First-principles data

monoclinic AuCoAs2S2 [P21, monoclinic] | PBE | lowest optical phonon at the zone centre (negative if imaginary) 73.26 cm⁻¹
monoclinic Ga2Ge2O7 [C2/c, monoclinic] | HSE06@PBE | theoretical smallest direct gap 4.289 eV